DFT results

formula; symmetry; system; functional; remark; result
one boron atom incorporated on the silicon sublattice of TiSi at 3.4 Å below the Si/Ti-terminated (210) face; -; axes b < c < a; RPBE on rescaled rev-vdW-DF2 geometries; the same calculation in rev-vdW-DF2 missed its lab check on pure metals; "substitution energy (B taken from gaseous BH3 minus 3/2 H2, Si returned to solid Si) -0.41 eV; segregation energy (from the like site 5.0 Å deep, negative if this site is favored) -0.10 eV"
Hf1 O2; Pca2₁; argon interstitial (Arᵢ), chemical potentials referenced to the elemental phases; r2SCAN with HSE06 band edges; "a lower state may be missing; not checked against measurements"; "formation energy with Fermi level in mid gap 7.38 eV; most stable charge with Fermi level in mid gap 0.00 e"
amorphous In-Ga-Zn-O (In:Ga:Zn = 5:1:3); -; "Zn atom (bonded to 4 O; 3.10 Å from the defect) at interstitial H (charge -1; as a hydroxyl; nearest metals Zn at 2.4 Å, In at 2.5 Å, In at 2.6 Å, In at 2.9 Å and In at 3.1 Å)"; DFT (r2SCAN); "not checked against measurements; a learned potential made the glass; it may ionize in a larger cell; metals trap two of the electrons, and in HSE06 such forms are almost never as stable as charge +1; includes a lasting rearrangement of the glass; without the cell's charged background, about 0.2 eV higher per unit of positive charge; with the core hole its sign may differ"; "initial-state Zn 1s binding-energy shift (relative to its element's mean in the defect-free film) 0.13 eV; initial-state Zn 1s binding-energy shift (relative to the same atom without the defect) -0.06 eV"
gas-phase reaction AlH2(iBu) → AlH2 + iBu; -; -; a collision-limit estimate on ωB97M(2)//PBE0-D3(BJ); not checked against measurements; "log10 of an upper bound on the high-pressure rate constant in s⁻¹ (200 °C) -17.6; log10 of an upper bound on the high-pressure rate constant in s⁻¹ (300 °C) -11.2; log10 of an upper bound on the high-pressure rate constant in s⁻¹ (400 °C) -6.7"